Calculated properties

cubic antiperovskite AlLa3N, neutral lanthanum vacancy, La-rich by r2SCAN+rVV10 → energy of formation 2.09 eV
IrIn6O12 in R-3, rhombohedral, neutral indium vacancy, In-rich by DFT-r2SCAN → energy of formation 7.97 eV